Simulation summary

| Formula | Symmetry | Method | Volume [Å³/atom] |
|---|---|---|---|
| Mn3Ge2Sb | P-6m2 | r2SCAN meta-GGA | 17.0 |
| MnCr2TcO6 (manganese chromium technetium oxide) | No. 146 | r2SCAN+U | 10.4 |
| KIr2P2 (potassium iridium phosphide) | No. 139 | r2SCAN meta-GGA | 20.2 |
| pyrite-type SiN2 | - | DFT (PBE) | 7.5 |
| Zn4TlAs3 | Amm2 | r2SCAN meta-GGA | 21.6 |
| CsIO2F2 | No. 29 | HSEsol | 20.3 |
| Li2GdPt2As2 (lithium gadolinium platinum arsenide) | No. 166 | r2SCAN meta-GGA | 18.2 |
| LaBeCl5 (lanthanum beryllium chloride) | No. 2 | r2SCAN+rVV10 | 25.2 |
| BiMn3Sb5O18 | P3 | r2SCAN+U | 12.1 |
| GdRh3Si2 | Imma | r2SCAN meta-GGA | 15.8 |
| Ca2Ge2ICl5 | P-3m1 | r2SCAN+rVV10 | 28.8 |
| SbHCl2 | Pnma | r2SCAN+D4 | 24.9 |